Calculated properties

## OH-terminated m-HfO₂(1̄11) (terminal OH: 2.3 nm⁻², bridging OH: 2.3 nm⁻²), F atom (bonded to Xe, and to Hf of the surface) of intact adsorbed XeF2, surface concentration Γ = 0.76 nm⁻²
r2SCAN on r2SCAN+rVV10 geometries results
remark: at best metastable, as a reacted form is lower; less sure, as electrons probably drifted into a level that the hole pulls down
Bader charge of F with the core hole (hole charge included): -0.02 e
screening electrons gained by the adsorbate with the core hole (Bader count, which overstates charge transfer): 0.27

## amorphous SiO₂ with 4.1 OH groups/nm², F atom (in F5W; bonded to W; one of 5 alike) of reacted WF6 (split into F5W (on O) and F (on Si)), surface concentration Γ = 0.69 nm⁻²
r2SCAN on r2SCAN+rVV10 geometries results
remark: one small patch, and a learned potential made the glass; the surface is metastable, as it has a lower form; other products may be lower; less sure, as electrons probably drifted into a level that the hole pulls down
Bader charge of F with the core hole (hole charge included): 0.07 e
screening electrons gained by the adsorbate with the core hole (Bader count, which overstates charge transfer): 0.20

## fully H-covered Si(111) (one terminal H per top Si), F atom (in ClF, which has no bond to the surface; bonded to Cl) of reacted ClF3 (split into ClF (with no bond to the surface) and 2 × F (on Si)), surface concentration Γ = 0.87 nm⁻²
r2SCAN on r2SCAN+rVV10 geometries results
remark: other products may be lower
Bader atomic charge q(F) in the electronic ground state: -0.43 e

## CaF2 (Fm-3m), interstitial H, charge +1
DFT-r2SCAN results
2-atom average of the F net atomic charge (Bader) at 1.1 Å from the defect center: -0.81 e
2-atom average of the Ca net atomic charge (Bader) at 2.3 Å from the defect center: 1.67 e
8-atom average of the F net atomic charge (Bader) at 3.0 Å from the defect center: -0.85 e
3-atom average of the Ca net atomic charge (Bader) at 3.4 Å from the defect center: 1.69 e
4-atom average of the F net atomic charge (Bader) at 4.2 Å from the defect center: -0.84 e

## monoclinic hafnium zirconate (HfZrO₄) (Pc), nearest-neighbor F_O–V_O pair, polar orthorhombic phase, Hf and Zr in alternate (001) planes, charge -3, on the O site with 2 Hf at 2.04 to 2.13 Å and 1 Zr at 2.17 Å and the O site with 2 Zr at 2.04 to 2.16 Å and 1 Hf at 2.13 Å, atom: F with 1 Hf at 2.14 Å, 2 Zr at 2.23 to 2.27 Å and 6 O at 2.51 to 2.77 Å, part of the defect
DFT-r2SCAN results
ground-state q_Bader(F): -0.82 e

## amorphous Al₂O₃ with 7.2 OH groups/nm², F atom (bonded to Al of the surface) of reacted F2 (split into 2 × F (on Al)), surface concentration Γ = 0.90 nm⁻²
r2SCAN on r2SCAN+rVV10 geometries results
remark: one small patch, and a learned potential made the glass; the surface is metastable, as it has a lower form; other products may be lower
Bader atomic charge q(F) in the electronic ground state: -0.86 e
Bader charge of F with the core hole (hole charge included): 0.02 e
screening electrons gained by the adsorbate with the core hole (Bader count, which overstates charge transfer): 0.11

## monoclinic zirconium(IV) oxide (P2₁/c), nearest-neighbor C_O–F_O pair, charge -1, on the O site with 4 Zr at 2.15 to 2.27 Å and the O site with 3 Zr at 2.05 to 2.16 Å, atom: F with 3 Zr at 2.11 to 2.35 Å, 3 O at 2.56 to 2.71 Å and 1 C at 2.61 Å, part of the defect
DFT-r2SCAN results
ground-state q_Bader(F): -0.81 e

## orthorhombic dinickel silicide (Ni₂Si) (Pnma), Fᵢ center, most stable position, F coordination: 1 Si + 3 Ni
DFT-r2SCAN results
partial charge on fluorine from Bader analysis: -0.92 e
F Bader volume: 8.2 Å3

## bare W(110), F atom (bonded to Si) of intact adsorbed SiF4, coverage 0.88 per nm²
r2SCAN on r2SCAN+rVV10 geometries results
remark: partly dissociated, with a bond stretched by over 18%; at best metastable, as a reacted form is lower
Bader atomic charge q(F) in the electronic ground state: -0.83 e
Bader charge of F with the core hole (hole charge included): -0.04 e
screening electrons gained by the adsorbate with the core hole (Bader count, which overstates charge transfer): 0.59

## bare Pnma-NiSi(010) (shortest cell edge along b), F atom (bonded to Si of the surface) of reacted CF3 (split into CF2 (on Si) and F (on Si)), surface concentration Γ = 0.89 nm⁻²
r2SCAN on r2SCAN+rVV10 geometries results
remark: the thin slab distorts; the surface is metastable, as it has a lower form; other products may be lower
Bader atomic charge q(F) in the electronic ground state: -0.87 e
Bader charge of F with the core hole (hole charge included): -0.09 e
screening electrons gained by the adsorbate with the core hole (Bader count, which overstates charge transfer): 0.27

## bare, unpassivated (100) TiN, F atom (in C5H2F5O2; bonded to C, and to Ti of the surface) of reacted hexafluoroacetylacetone (enol) (split into C5H2F5O2 (on Ti) and F (on Ti)), surface concentration Γ = 0.86 nm⁻²
r2SCAN on r2SCAN+rVV10 geometries results
remark: other products may be lower
Bader atomic charge q(F) in the electronic ground state: -0.68 e
Bader charge of F with the core hole (hole charge included): 0.01 e
screening electrons gained by the adsorbate with the core hole (Bader count, which overstates charge transfer): 0.57

## bare, unpassivated (110) RuAl, F atom (bonded to Al of the surface) of reacted CF2 (split into CF (on Ru) and F (on Al)), surface concentration Γ = 1.00 nm⁻²
r2SCAN on r2SCAN+rVV10 geometries results
remark: other products may be lower
Bader atomic charge q(F) in the electronic ground state: -0.83 e
Bader charge of F with the core hole (hole charge included): -0.10 e
screening electrons gained by the adsorbate with the core hole (Bader count, which overstates charge transfer): 0.35

## amorphous Si₃N₄ surface with 4.3 NH₂ and 4.3 NH groups per nm², F atom (in F5Mo; bonded to Mo; F-Mo 1.92 Å) of reacted MoF6 (split into F5Mo (on N) and F (on Si)), surface concentration Γ = 0.86 nm⁻²
r2SCAN on r2SCAN+rVV10 geometries results
remark: one small patch, and a learned potential made the glass; the surface is metastable, as it has a lower form; other products may be lower
Bader atomic charge q(F) in the electronic ground state: -0.65 e

## Mo(110) slab with a p(2×1) array of O adatoms in threefold-coordinated hollows (½ monolayer), F atom (in F4Mo; bonded to Mo; one of 3 alike) of reacted MoF6 (split into F4Mo (on Mo and O) and 2 × F (on Mo)), surface concentration Γ = 0.89 nm⁻²
r2SCAN on r2SCAN+rVV10 geometries results
remark: other products may be lower
Bader atomic charge q(F) in the electronic ground state: -0.56 e
Bader charge of F with the core hole (hole charge included): 0.04 e
screening electrons gained by the adsorbate with the core hole (Bader count, which overstates charge transfer): 0.77
range (max − min) of F 1s shifts over like atoms in the initial-state approximation: 0.52 eV

## Ru(0001), with a full layer of H in fcc hollows, F atom (bonded to Ru of the surface; F-surface Ru 2.10 Å) of reacted ClF3 (split into ClF2 (on Ru) and F (on Ru)), coverage 0.99 per nm²
r2SCAN on r2SCAN+rVV10 geometries results
remark: other products may be lower
Bader atomic charge q(F) in the electronic ground state: -0.57 e
Bader charge of F with the core hole (hole charge included): -0.02 e
screening electrons gained by the adsorbate with the core hole (Bader count, which overstates charge transfer): 0.52

## cubic cobalt monosilicide (CoSi) (P2₁3), interstitial fluorine (Fᵢ) diffusion, at the highest-energy saddle point for 3D diffusion, F coordinated by 2 Si and 2 Co
DFT-r2SCAN results
partial charge on fluorine from Bader analysis: -1.01 e
F Bader volume: 7.8 Å3

## orthorhombic titanium monosilicide (TiSi) (Pnma), Fᵢ center, most stable position, F coordination: 4 Ti + 4 Si
DFT-r2SCAN results
partial charge on fluorine from Bader analysis: -0.89 e
F Bader volume: 8.3 Å3

## fluorinated MgO(111), with 13.1 bridging F per nm², surface F atom (bonded to 3 Mg, and to Al of the adsorbate; 0.2 Å above the adsorbate-free surface's top heavy atom) beside intact adsorbed AlCl3, surface concentration Γ = 1.09 nm⁻²
r2SCAN on r2SCAN+rVV10 geometries results
Bader atomic charge q(F) in the electronic ground state: -0.91 e
Bader charge of F with the core hole (hole charge included): -0.10 e

## sinoite (disilicon dinitride oxide), nearest-neighbor F_O–V_O pair, charge -1, atom: F with 1 Si at 1.77 Å, part of the defect
DFT-r2SCAN results
ground-state q_Bader(F): -0.89 e

## bare amorphous InGaZnO4, F atom (bonded to Zn of the surface) of intact adsorbed ClF3, coverage 0.86 per nm²
r2SCAN on r2SCAN+rVV10 geometries results
remark: one small patch, and a learned potential made the glass; partly dissociated, with a bond stretched by over 18%; at best metastable, as a reacted form is lower
Bader atomic charge q(F) in the electronic ground state: -0.63 e
Bader charge of F with the core hole (hole charge included): 0.00 e
screening electrons gained by the adsorbate with the core hole (Bader count, which overstates charge transfer): 0.27

## Ir(111), with a quarter layer of O in fcc hollows (2×2), F atom (bonded to C; one of 3 alike) of intact adsorbed CF3COOH, coverage 0.98 per nm²
r2SCAN on r2SCAN+rVV10 geometries results
remark: at best metastable, as a reacted form is lower; a bond of the surface opens
Bader atomic charge q(F) in the electronic ground state: -0.66 e
Bader charge of F with the core hole (hole charge included): 0.07 e
screening electrons gained by the adsorbate with the core hole (Bader count, which overstates charge transfer): 0.38
range (max − min) of F 1s shifts over like atoms in the initial-state approximation: 0.09 eV

## tetragonal TiAlN₂ (I4₁/amd), interstitial fluorine (Fᵢ) diffusion, at rest F takes a site of N and pushes that atom out, at the highest saddle for diffusion in three dimensions, F next to 1 Al and 1 Ti and 2 N
DFT-r2SCAN results
partial charge on fluorine from Bader analysis: -0.87 e
F Bader volume: 7.6 Å3

## bare Co(0001), F atom (in F4S; bonded to S; F-S 1.55 Å; one of 2 alike) of reacted SF6 (split into F4S (on Co) and 2 × F (on Co)), coverage 1.19 per nm²
r2SCAN on r2SCAN+rVV10 geometries results
remark: other products may be lower
Bader atomic charge q(F) in the electronic ground state: -0.66 e
range (max − min) of F 1s shifts over like atoms in the initial-state approximation: 0.05 eV

## AlN(0001) with 75% NH₂ and 25% NH₃ on the top-layer Al sites, F atom (in C4HF5; bonded to C; F-C 1.39 Å; one of 3 alike) of reacted hexafluorobutadiene (split into C4HF5 (with H from the slab, on N) and F (with no bond to the surface)), surface concentration Γ = 1.00 nm⁻²
r2SCAN on r2SCAN+rVV10 geometries results
remark: the slab has an unscreened polarization field; other products may be lower
Bader atomic charge q(F) in the electronic ground state: -0.66 e
Bader charge of F with the core hole (hole charge included): 0.05 e
screening electrons gained by the adsorbate with the core hole (Bader count, which overstates charge transfer): 0.38
range (max − min) of F 1s shifts over like atoms in the initial-state approximation: 0.35 eV

## bare, unpassivated (110) NiAl, F atom (bonded to Al of the surface) of reacted NF3 (split into N (on Al and Ni) and 3 × F (on Al)), surface concentration Γ = 1.08 nm⁻²
r2SCAN on r2SCAN+rVV10 geometries results
remark: other products may be lower
Bader atomic charge q(F) in the electronic ground state: -0.87 e
Bader charge of F with the core hole (hole charge included): -0.06 e
screening electrons gained by the adsorbate with the core hole (Bader count, which overstates charge transfer): 0.28

## one fluorine atom introduced into the amorphous Ti₃₅Si₂₂N₄₃ structure, in one cell, at the highest saddle of the easiest endless path, with nearby atoms Si 1.76, Ti 1.98, N 2.30 Å away
DFT-r2SCAN results
remark: a learned potential made the glass
F net atomic charge (Bader partitioning): -0.91 e
rough estimate of the partial volume of fluorine: 8.8 Å3
change in the cell's magnetic moment on adding F: -0.69 μB
largest displacement magnitude among host atoms (on N): 0.28 Å

## rutile germanium(IV) oxide, nearest-neighbor As_Ge–F_O pair, charge 0, atom: F with 2 Ge at 1.90 to 1.94 Å, 1 As at 2.31 Å and 2 O at 2.44 to 2.45 Å, part of the defect
DFT-r2SCAN results
ground-state q_Bader(F): -0.78 e